Calculated properties

| Compound | Space group | Case | Method | Result |
|---|---|---|---|---|
| tetragonal SnCdPb2S4 | I4/mmm | - | PET-MAD-S 1.6 (machine-learned potential) | highest zone-centre vibration of the computed cell 254.1 cm⁻¹; energy relative to the P4mm order 1.667 meV/atom |
| tetragonal Tl2BeGeTe4 | I-42m | I-42m order with 33% unlike pairs | PET-MAD-S 1.6 (machine-learned potential) | highest zone-centre vibration of the computed cell 391.6 cm⁻¹; energy relative to the I-42m order with 100% unlike pairs 41.84 meV/atom |